{"compound": "gaseous ZnCl(iPr-amd)", "system": "name: chloro(N,N'-diisopropylacetamidinato)zinc", "method": "G0W0@ωB97X-D3(BJ)//ωB97X-D3(BJ)", "remark": "not checked against measurements", "ionisation energy of occupied level 8, counted from the highest, degenerate levels grouped [eV]": 12.3, "ionisation energy of occupied level 9, counted from the highest, degenerate levels grouped [eV]": 12.7, "ionisation energy of occupied level 10, counted from the highest, degenerate levels grouped [eV]": 12.8, "ionisation energy of occupied level 11, counted from the highest, degenerate levels grouped [eV]": 13.1, "ionisation energy of occupied level 12, counted from the highest, degenerate levels grouped [eV]": 13.8, "ionisation energy of occupied level 13, counted from the highest, degenerate levels grouped [eV]": 14.4}
{"compound": "gaseous AlCl2(NC4H8)", "system": "name: dichloro(pyrrolidino)aluminium", "method": "G0W0@ωB97X-D3(BJ)//ωB97X-D3(BJ)", "remark": "not checked against measurements", "ionisation energy of occupied level 8, counted from the highest, degenerate levels grouped [eV]": 12.5, "ionisation energy of occupied level 9, counted from the highest, degenerate levels grouped [eV]": 12.8, "ionisation energy of occupied level 10, counted from the highest, degenerate levels grouped [eV]": 13.3, "ionisation energy of occupied level 11, counted from the highest, degenerate levels grouped [eV]": 13.6, "ionisation energy of occupied level 12, counted from the highest, degenerate levels grouped [eV]": 14.3, "ionisation energy of occupied level 13, counted from the highest, degenerate levels grouped [eV]": 14.9}
{"compound": "gaseous CH2F2", "system": "name: difluoromethane", "method": "G0W0@ωB97X-D3(BJ)//ωB97X-D3(BJ)", "remark": "not checked against measurements", "ionisation energy of occupied level 8, counted from the highest, degenerate levels grouped [eV]": 24.0, "ionisation energy of occupied level 9, counted from the highest, degenerate levels grouped [eV]": 37.7, "ionisation energy of occupied level 10, counted from the highest, degenerate levels grouped [eV]": 39.4}
{"compound": "gaseous InMe(OMe)2", "system": "name: dimethoxo(methyl)indium", "method": "G0W0@ωB97X-D3(BJ)//ωB97X-D3(BJ)", "remark": "not checked against measurements", "ionisation energy of occupied level 8, counted from the highest, degenerate levels grouped [eV]": 14.7, "ionisation energy of occupied level 9, counted from the highest, degenerate levels grouped [eV]": 15.1, "ionisation energy of occupied level 10, counted from the highest, degenerate levels grouped [eV]": 15.8, "ionisation energy of occupied level 11, counted from the highest, degenerate levels grouped [eV]": 21.3, "ionisation energy of occupied level 12, counted from the highest, degenerate levels grouped [eV]": 22.3, "ionisation energy of occupied level 13, counted from the highest, degenerate levels grouped [eV]": 24.6}
{"compound": "gaseous SnH2F2", "system": "name: difluorodihydridotin", "method": "G0W0@ωB97X-D3(BJ)//ωB97X-D3(BJ)", "remark": "not checked against measurements", "ionisation energy of occupied level 8, counted from the highest, degenerate levels grouped [eV]": 35.5}
{"compound": "gaseous SnOI2", "system": "name: diiodooxotin", "method": "G0W0@ωB97X-D3(BJ)//ωB97X-D3(BJ)", "remark": "not checked against measurements", "ionisation energy of occupied level 8, counted from the highest, degenerate levels grouped [eV]": 12.4, "ionisation energy of occupied level 9, counted from the highest, degenerate levels grouped [eV]": 15.6, "ionisation energy of occupied level 10, counted from the highest, degenerate levels grouped [eV]": 21.9, "ionisation energy of occupied level 11, counted from the highest, degenerate levels grouped [eV]": 22.4, "ionisation energy of occupied level 12, counted from the highest, degenerate levels grouped [eV]": 26.7}
{"compound": "gaseous SnH3(SiMe3)", "system": "name: trihydrido(trimethylsilyl)tin", "method": "G0W0@ωB97X-D3(BJ)//ωB97X-D3(BJ)", "remark": "not checked against measurements", "ionisation energy of occupied level 8, counted from the highest, degenerate levels grouped [eV]": 16.9, "ionisation energy of occupied level 9, counted from the highest, degenerate levels grouped [eV]": 22.2, "ionisation energy of occupied level 10, counted from the highest, degenerate levels grouped [eV]": 23.1}
{"compound": "gaseous In(OH)(Me-amd)2", "system": "name: bis(N,N'-dimethylacetamidinato)(hydroxo)indium", "method": "G0W0@ωB97X-D3(BJ)//ωB97X-D3(BJ)", "remark": "not checked against measurements", "ionisation energy of occupied level 8, counted from the highest, degenerate levels grouped [eV]": 13.5, "ionisation energy of occupied level 9, counted from the highest, degenerate levels grouped [eV]": 14.0, "ionisation energy of occupied level 10, counted from the highest, degenerate levels grouped [eV]": 14.1, "ionisation energy of occupied level 11, counted from the highest, degenerate levels grouped [eV]": 14.3, "ionisation energy of occupied level 12, counted from the highest, degenerate levels grouped [eV]": 14.7, "ionisation energy of occupied level 13, counted from the highest, degenerate levels grouped [eV]": 15.5}
{"compound": "gaseous AlCl2(hfac)", "system": "name: dichloro(hexafluoroacetylacetonato)aluminium", "method": "G0W0@ωB97X-D3(BJ)//ωB97X-D3(BJ)", "remark": "not checked against measurements", "ionisation energy of occupied level 8, counted from the highest, degenerate levels grouped [eV]": 14.6, "ionisation energy of occupied level 9, counted from the highest, degenerate levels grouped [eV]": 15.8, "ionisation energy of occupied level 10, counted from the highest, degenerate levels grouped [eV]": 16.0, "ionisation energy of occupied level 11, counted from the highest, degenerate levels grouped [eV]": 16.1, "ionisation energy of occupied level 12, counted from the highest, degenerate levels grouped [eV]": 16.4, "ionisation energy of occupied level 13, counted from the highest, degenerate levels grouped [eV]": 16.8}
{"compound": "gaseous [InH3]2", "system": "name: indium trihydride dimer", "method": "G0W0@ωB97X-D3(BJ)//ωB97X-D3(BJ)", "remark": "not checked against measurements", "ionisation energy of occupied level 8, counted from the highest, degenerate levels grouped [eV]": 24.9}
{"compound": "gaseous Al(OAc)", "system": "name: (acetato)aluminium", "method": "G0W0@ωB97X-D3(BJ)//ωB97X-D3(BJ)", "remark": "not checked against measurements", "ionisation energy of occupied level 8, counted from the highest, degenerate levels grouped [eV]": 19.1, "ionisation energy of occupied level 9, counted from the highest, degenerate levels grouped [eV]": 24.9, "ionisation energy of occupied level 10, counted from the highest, degenerate levels grouped [eV]": 30.8, "ionisation energy of occupied level 11, counted from the highest, degenerate levels grouped [eV]": 34.1}
{"compound": "gaseous SbCl3(PMe3)", "system": "name: trichloro(trimethylphosphine)antimony", "method": "G0W0@ωB97X-D3(BJ)//ωB97X-D3(BJ)", "remark": "not checked against measurements", "ionisation energy of occupied level 8, counted from the highest, degenerate levels grouped [eV]": 14.8, "ionisation energy of occupied level 9, counted from the highest, degenerate levels grouped [eV]": 15.3, "ionisation energy of occupied level 10, counted from the highest, degenerate levels grouped [eV]": 16.0, "ionisation energy of occupied level 11, counted from the highest, degenerate levels grouped [eV]": 16.2, "ionisation energy of occupied level 12, counted from the highest, degenerate levels grouped [eV]": 17.4, "ionisation energy of occupied level 13, counted from the highest, degenerate levels grouped [eV]": 19.4}
{"compound": "gaseous SnFBr", "system": "name: bromofluorotin", "method": "G0W0@ωB97X-D3(BJ)//ωB97X-D3(BJ)", "remark": "not checked against measurements", "ionisation energy of occupied level 8, counted from the highest, degenerate levels grouped [eV]": 34.9}
{"compound": "gaseous AlMe2(vinyl)", "system": "name: dimethyl(vinyl)aluminium", "method": "G0W0@ωB97X-D3(BJ)//ωB97X-D3(BJ)", "remark": "not checked against measurements", "ionisation energy of occupied level 8, counted from the highest, degenerate levels grouped [eV]": 21.8, "ionisation energy of occupied level 9, counted from the highest, degenerate levels grouped [eV]": 23.9}
{"compound": "gaseous AlBr3(C2H4)", "system": "name: tribromo(ethylene)aluminium", "method": "G0W0@ωB97X-D3(BJ)//ωB97X-D3(BJ)", "remark": "not checked against measurements", "ionisation energy of occupied level 8, counted from the highest, degenerate levels grouped [eV]": 14.9, "ionisation energy of occupied level 9, counted from the highest, degenerate levels grouped [eV]": 16.4, "ionisation energy of occupied level 10, counted from the highest, degenerate levels grouped [eV]": 17.9, "ionisation energy of occupied level 11, counted from the highest, degenerate levels grouped [eV]": 21.1, "ionisation energy of occupied level 12, counted from the highest, degenerate levels grouped [eV]": 23.8, "ionisation energy of occupied level 13, counted from the highest, degenerate levels grouped [eV]": 26.3}
{"compound": "gaseous AlH2(SMe)", "system": "name: dihydrido(methanethiolato)aluminium", "method": "G0W0@ωB97X-D3(BJ)//ωB97X-D3(BJ)", "remark": "not checked against measurements", "ionisation energy of occupied level 8, counted from the highest, degenerate levels grouped [eV]": 20.4, "ionisation energy of occupied level 9, counted from the highest, degenerate levels grouped [eV]": 24.2}
{"compound": "gaseous Sn(SH)4", "system": "name: tetrakis(sulfanyl)tin", "method": "G0W0@ωB97X-D3(BJ)//ωB97X-D3(BJ)", "remark": "not checked against measurements", "ionisation energy of occupied level 8, counted from the highest, degenerate levels grouped [eV]": 16.4, "ionisation energy of occupied level 9, counted from the highest, degenerate levels grouped [eV]": 22.5, "ionisation energy of occupied level 10, counted from the highest, degenerate levels grouped [eV]": 23.4}
{"compound": "gaseous InBr3(py)", "system": "name: tribromo(pyridine)indium", "method": "G0W0@ωB97X-D3(BJ)//ωB97X-D3(BJ)", "remark": "not checked against measurements", "ionisation energy of occupied level 8, counted from the highest, degenerate levels grouped [eV]": 14.4, "ionisation energy of occupied level 9, counted from the highest, degenerate levels grouped [eV]": 15.2, "ionisation energy of occupied level 10, counted from the highest, degenerate levels grouped [eV]": 16.1, "ionisation energy of occupied level 11, counted from the highest, degenerate levels grouped [eV]": 17.4, "ionisation energy of occupied level 12, counted from the highest, degenerate levels grouped [eV]": 17.6, "ionisation energy of occupied level 13, counted from the highest, degenerate levels grouped [eV]": 19.1}
{"compound": "gaseous GaH(OMe)2", "system": "name: hydridodimethoxogallium", "method": "G0W0@ωB97X-D3(BJ)//ωB97X-D3(BJ)", "remark": "not checked against measurements", "ionisation energy of occupied level 8, counted from the highest, degenerate levels grouped [eV]": 15.4, "ionisation energy of occupied level 9, counted from the highest, degenerate levels grouped [eV]": 15.7, "ionisation energy of occupied level 10, counted from the highest, degenerate levels grouped [eV]": 16.8, "ionisation energy of occupied level 11, counted from the highest, degenerate levels grouped [eV]": 22.0, "ionisation energy of occupied level 12, counted from the highest, degenerate levels grouped [eV]": 26.6, "ionisation energy of occupied level 13, counted from the highest, degenerate levels grouped [eV]": 30.5}
{"compound": "gaseous Sn(O2CH)2", "system": "name: bis(formato)tin", "method": "G0W0@ωB97X-D3(BJ)//ωB97X-D3(BJ)", "remark": "not checked against measurements", "ionisation energy of occupied level 8, counted from the highest, degenerate levels grouped [eV]": 16.3, "ionisation energy of occupied level 9, counted from the highest, degenerate levels grouped [eV]": 16.7, "ionisation energy of occupied level 10, counted from the highest, degenerate levels grouped [eV]": 17.3, "ionisation energy of occupied level 11, counted from the highest, degenerate levels grouped [eV]": 20.5, "ionisation energy of occupied level 12, counted from the highest, degenerate levels grouped [eV]": 21.0, "ionisation energy of occupied level 13, counted from the highest, degenerate levels grouped [eV]": 30.7}